According to GGA-PBEsol, Pd5AuSn2 (P4/mmm) has a magnetic moment of 0.0 μB/atom.